Crystal, Case, Method, Remark, Result
(101) face of alpha-cristobalite SiO₂ carrying 4.9 hydroxyls per square nanometre as single silanols, "C atom (in C8H23OSb2Si2; bonded to 3 H and C) of the adsorbed product of the step O-Sb(OEt)2* + Sb(SiMe3)3 → O-Sb(OEt)(Sb(SiMe3)2)* + SiMe3(OEt) (earlier: Sb(OEt)3 binds at O-H and loses OEt as EtOH), coverage 0.61 per nm²", r2SCAN+rVV10, the product may have lower forms, C–H bond length 1.09 angstrom; bond distance R(C–C) 1.51 angstrom; height relative to the topmost heavy atom of the surface before adsorption 1.4 angstrom
"Si0.5Ge0.5(100), with OH on each dimer's Si and H on its Ge, on alternate sides of the row", "C atom (in C4H10Al; bonded to 2 H, C and Al; one of 2 alike) of reacted AlEt3 (split into C4H11AlO (with OH from the slab, with no bond to the surface) and C2H5 (on Si)), coverage 0.82 per nm²", r2SCAN+rVV10, one random arrangement of the alloy; other products may be lower, C–H bond length 1.10 angstrom; bond distance R(C–C) 1.54 angstrom; C–Al bond length 1.95 angstrom; height relative to the topmost heavy atom of the surface before adsorption 2.6 angstrom